DFT results

At the r2SCAN+rVV10 level, a surface Ru atom (bonded to 9 Ru, and to Pt of the adsorbate; level with the adsorbate-free surface's top heavy atom; one of 3 alike) beside intact adsorbed Pt(MeCp)Me3 on bare Ru(0001) (coverage 0.99 per nm²) (remark: partly dissociated, with a bond stretched by over 18%; at best metastable, as a reacted form is lower) shows a shortest bond length Ru-Ru of 2.57 Å, a longest bond length Ru-Ru of 2.73 Å and a bond length Ru-Pt (to the adsorbate) of 2.71 Å.